At the r²SCAN level, Zn4Pb3SiAs8 (No. 5) shows an avg. NN distance at the Pb site (4 neighbors) of 2.735 Å.
According to HSE, Li4Pb2S5O (No. 8) has an avg. NN distance at the Pb site (4 neighbors) of 2.411 Å.